DFT results

* Ga_As defect near the Al2O3-on-In0.5Ga0.5As(110) interface, 9.1 Å into the In0.5Ga0.5As from interface 2, the lower (110) face of In0.5Ga0.5As against Al2O3, at a site bonded to 2 Ga + 2 In: HISS (remark: one site in one model; shallow levels aren't counted) stable charge with the Fermi level at the VBM of In0.5Ga0.5As 1 e, stable charge with the Fermi level at the CBM of In0.5Ga0.5As -2 e
* an As vacancy with added F near the interface of pseudomorphic In0.5Ga0.5As on InP(001), 0.8 Å into the In0.5Ga0.5As from interface 1: TASK (remark: one site in one model; shallow levels aren't counted; its depth differs with its charge) stable charge with the Fermi level at the VBM of In0.5Ga0.5As 2 e, stable charge with the Fermi level at the CBM of In0.5Ga0.5As 0.00 e